{"formula": "GeSi3C3Sn", "sg": "Pmm2", "case": "+3% uniaxial strain along [100]", "xc": "PBE+D3(BJ)", "density of states within about 0.2 eV of the Fermi energy [states/eV per atom]": 0.146}